Simulation summary

crystal & space group & case & theory & remark & result \\
\hline
Sr2LaSi6 & P6/mmm & - & HSE06 & doubtful & mean density of states in a window of roughly ±0.2 eV centred on E$_F$ 0.492 states/eV per atom \\
D022 NbPd$_3$ & - & -1% (110) biaxial strain & optB86b-vdW & - & theoretical VBM–CBM gap 0.00 eV \\
V$_2$FeW intermetallic & P4/mmm, No. 123 & - & LDA & - & average volume per atom 12.6 Å^3/atom \\
Al$_3$InP$_3$Sb & R3m, No. 160 & - & r²SCAN & - & E$_f$ -0.47 eV/atom \\
LaRhAu2 & I4/mmm & - & vdW-DF-C09 & - & elastic constant C$_{13}$ 108.0 GPa; elastic constant C$_{33}$ 201.4 GPa; elastic constant C$_{44}$ 60.07 GPa; ν (Hill average) 0.355 \\
C15 ZrCr2 & Fd-3m & - & LDA & - & mean density of states in a window of roughly ±0.4 eV centred on E$_F$ 0.846 states/eV per atom \\
Ba$_3$CaH$_4$N$_4$ & I4mm, No. 107 & - & PBEsol+D3 & - & average volume per atom 15.4 Å^3/atom \\
VCuNi intermetallic & P$\bar{6}$m2, No. 187 & - & HSE06 & without LO-TO splitting & ω$_{max}$(Γ) 263 cm-1 \\
Al$_3$As$_2$InSb$_2$ & Cm, No. 8 & +1.6% (010) biaxial strain & r²SCAN & - & lowest zone-center optical phonon frequency (negative if imaginary) 44.08 cm-1 \\
Au3VS3Se & R3m & - & PBEsol & doubtful & low-frequency dielectric constant 10.2 \\
Zr5VAu2 & P-4m2 & - & HSE06 & not the ground state & mean density of states in a window of roughly ±0.4 eV centred on E$_F$ 0.538 states/eV per atom; degree of spin polarisation around E$_F$ -6.21 %; highest Gamma-point phonon wavenumber of the calculated cell 240.4 cm-1; highest spin moment of any atom 2.490 Bohr magnetons; energy relative to the composition-weighted average of V$_3$Au and Zr$_3$Au in their Pm$\bar{3}$n forms -45.76 meV atom⁻¹ \\
NbS$_2$Se$_2$W & P3m1, No. 156 & - & r²SCAN+D3(BJ) & - & average volume per atom 19.9 Å^3/atom \\
HfSn$_3$O$_8$ (hafnium tin oxide) & P$\bar{4}$m2, No. 115 & -1% [001] uniaxial strain & rMS-RPBEl & - & average volume per atom 14.1 Å^3/atom \\
BrClS$_2$Sn$_3$ & Cm, No. 8 & using the Pb$_3$S$_2$BrCl cell parameters & DD-RSH-CAM+SOC & - & theoretical VBM–CBM gap 1.34 eV \\
LiRuF$_6$ (lithium ruthenium fluoride) & P312, No. 149 & +2% (11$\bar{2}$0) biaxial strain & PBEsol & - & average volume per atom 12.5 Å^3/atom \\
CaCuZn intermetallic & Imma, No. 74 & - & PBEsol & - & average volume per atom 17.8 Å^3/atom \\
Au$_4$Ba$_2$InMgZn$_4$ & C2/m, No. 12 & - & HISS & - & theoretical VBM–CBM gap 0.00 eV \\
MgSSeTe$_2$Tl$_2$ & P1, No. 1 & - & r²SCAN & doubtful & low-frequency dielectric constant 15.2 \\
Nb$_2$IrCo$_5$ intermetallic & Amm2, No. 38 & - & rev-vdW-DF2 & - & average volume per atom 12.4 Å^3/atom \\
LaIrSn$_3$ intermetallic & I4mm, No. 107 & - & rMS-RPBEl & - & mean density of states in a window of roughly ±0.2 eV centred on E$_F$ 0.335 states/eV per atom \\
HfNb$_2$Mo$_3$ intermetallic & Cmmm, No. 65 & using the TiNb$_2$Mo$_3$ cell parameters & MACE-MPA-0 (machine-learned potential) & without LO-TO splitting & ω$_{max}$(Γ) 243 cm-1 \\
Al$_3$As$_2$Sb & P3m1, No. 156 & - & PET-MAD-S 1.6 (machine-learned potential) & - & lowest zone-center optical phonon frequency (negative if imaginary) 56.12 cm-1; direction-averaged lattice contribution to the thermal conductivity at 300 K 37.44 W/m-K; lattice thermal conductivity perpendicular to the c axis at 300 K 42.89 W/m-K; c-axis κ$_{lat}$ at 300 K 26.54 W/m-K; Tr(κ$_L$)/3 at 300 K with zero isotopic mass variance 37.92 W/m-K \\
Al$_2$AsGa$_2$N$_3$ & Cmm2, No. 35 & using the Ga$_2$Al$_2$N$_3$P cell parameters & r²SCAN & - & mean nearest-neighbor separation 1.990 Å; mean As-site bond distance (CN = 4) 2.243 Å \\
C$_5$Si$_3$Ta$_2$ & P3m1, No. 156 & - & MACE-MPA-0 (machine-learned potential) & - & lowest zone-center optical phonon frequency (negative if imaginary) 54.33 cm-1 \\